At the PBEsol on r2SCAN+rVV10 geometries level, LaLuO3 crystallized in a perovskite lattice (biaxially strained (110) film, ε = +2%, Pnma structure, pseudocubic axes a_pc ≤ b_pc) (remark: not checked against measurements) shows a mean Z*_aa(La) of 4.30 e, an average Z*_bb(La) of 4.30 e, a mean cc component of the Born effective charge tensor of La of 3.77 e, a mean Z*_aa(Lu) of 3.84 e, an average Z*_bb(Lu) of 3.84 e and a mean cc component of the Born effective charge tensor of Lu of 3.80 e.